Task: estimate the unimolecular rate theory on PBE0-D3(BJ) result for gaseous Ru(C6H6)(tmm) (10 Pa in 100 Pa of N2, tmm: trimethylenemethane) (remark: the same calculation in ωB97M-V missed its lab check on main-group rates).
Answer: log10(k_max / s⁻¹) for total one-step unimolecular decomposition at 100 °C, with k_max an upper bound -20.7, log10(k_max / s⁻¹) for total one-step unimolecular decomposition at 200 °C, with k_max an upper bound -12.4, log10(k_max / s⁻¹) for total one-step unimolecular decomposition at 300 °C, with k_max an upper bound -7.0, log10(k_max / s⁻¹) for total one-step unimolecular decomposition at 400 °C, with k_max an upper bound -3.2 and temperature at which the upper bound on the total single-step unimolecular decomposition rate constant reaches 0.01 s⁻¹ 440 °C

Q: What does PBE0-D3(BJ)//ωB97X-D3(BJ) give for an intermediate species in the vapor-phase ligand exchange of WO2Cl2 with AlI3 producing WO2ClI and AlClI2 (total spin 0, having both the existing and the new bonds) (remark: not checked against measurements)?
A: The enthalpy relative to the separated reactants at 298 K is -48.9 kJ mol⁻¹.

Q: What does HSE06-D3(BJ)//r2SCAN+rVV10 give for the reaction Sc* + 3 F* + 2 HCl(g) → Sc vacancy + ScFCl2(g) + 2 HF(g) at a top Sc atom (originally bonded to 6 F) on six-coordinated surface site of ScF3(100) (surface area of 1.62 nm² per cell) (remark: r2SCAN+rVV10 missed its lab check on which materials etch; includes a rearrangement of the surface; the vacancy's form may be peculiar to r2SCAN+rVV10)?
A: The overall ΔE per removed atom is 5.21 eV.

Q: What does PBE0-D3(BJ)//ωB97X-D3(BJ) give for the gas-phase dissociation MoOCl(OiPr) → MoO(OiPr) + Cl (remark: not checked against measurements)?
A: The bond dissociation energy (BDE) at 0 K is 4.32 eV.

Task: estimate the r2SCAN meta-GGA result for an In atom (bonded to 5 O; 3.70 Å from the defect) at an O vacancy (charge 0; the missing O was bonded to 2 In, 1 Ga and 1 Zn; nearest metals In at 1.4 Å, Ga at 1.7 Å, Zn at 2.5 Å, In at 2.5 Å and In at 3.7 Å) in a-InGaZnO (In:Ga:Zn = 3:1:1) (remark: not checked against measurements; a learned potential made the glass; with the core hole its sign may differ).
Answer: initial-state In 1s binding energy relative to the average for indium in the defect-free film 0.18 eV and change in the atom's initial-state In 1s binding energy on introducing the defect -0.01 eV

Q: What does r2SCAN+rVV10 give for butanal adsorbed on amorphous MoO3 with 4.1 OH per nm² (a model of molybdenum's native oxide) (1.46 nm² cell) (remark: one patch of a glass that a learned potential made)?
A: The μ_cell(after adsorption) − μ_cell(before adsorption), positive for the positive end outward is 0.58 e Å, the zero-point energy correction to the adsorption energy is 0.07 eV and the harmonic adsorption entropy at 250 °C and 1 bar is -177 J/(mol K).

Q: What does optB88-vdW//r2SCAN+rVV10 give for the reaction NH3 → NH2* + H* on clean (0001) surface of ruthenium (A = 1.01 nm² per cell) (remark: r2SCAN+rVV10 missed its lab check on barriers)?
A: The E_a from the adsorbed state is 1.25 eV and the E_TS − E(separated reactants) is 0.10 eV.

Task: estimate the r2SCAN with semicore states result for a Ga atom (bonded to 5 O at 1.85 to 2.05 Å) in a-InGaZnO (In:Ga:Zn = 1:2:1) (quenched, defect-free, sample ID 4) (remark: such values missed their lab check; a learned potential made the glass).
Answer: C_Q(⁷¹Ga) 17.6 MHz

Q: What does RPBE//rev-vdW-DF2 give for HN(CH3)2 adsorbed on Si-terminated PtSi(011) (axes b < a < c) (remark: the same calculation in rev-vdW-DF2 missed its lab check on binding energies)?
A: The harmonic-oscillator adsorption free energy at 10 Pa, 200 °C is 0.45 eV, the harmonic-oscillator adsorption free energy at 10 Pa, 300 °C is 0.70 eV and the harmonic-oscillator adsorption free energy at 10 Pa, 400 °C is 0.96 eV.

Q: What does detailed balance with unit sticking on r2SCAN+rVV10//rev-vdW-DF2 give for the HCHO–MoSi2(110) adsorption system (tetragonal substrate, molybdenum/silicon surface termination) (remark: the same calculation in rev-vdW-DF2 missed its lab check on binding energies)?
A: The common logarithm of the desorption rate coefficient k_des in s⁻¹ at 200 °C is -4.9, the common logarithm of the desorption rate coefficient k_des in s⁻¹ at 300 °C is -1.0 and the common logarithm of the desorption rate coefficient k_des in s⁻¹ at 400 °C is 1.7.

Q: What does ωB97X-D3(BJ) give for gaseous Sn(OtBu)3 (name: tris(tert-butoxo)tin)?
A: The Hirshfeld charge q(Sn) is 0.57 e, the Hirshfeld charge on each tert-butoxo ligand is -0.19 e, the integrated spin density on the Sn atom (Hirshfeld partitioning) is 0.56 and the Hirshfeld spin population on each tert-butoxo ligand is 0.15.

Task: estimate the r2SCAN+rVV10 result for AlN (wurtzite), Mg content 8.33% and Hf content 8.33% of cation sites ((0001) film, equibiaxial strain -1%, one SQS realization (Al40Mg4Hf4N48), single polarization domain) (remark: this method missed its lab check).
Answer: d33,eff of a clamped film along the film normal 5.06 pm/V